Calculated properties

We ran r2SCAN on an Y–Sn defect pair (Y(Hf)–Sn(Hf)) in baddeleyite-type HfO₂ (charge -1, atom: Sn with 7 O at 1.99 to 2.56 Å, part of the defect) and found that its ground-state Bader charge of Sn is 2.55 e.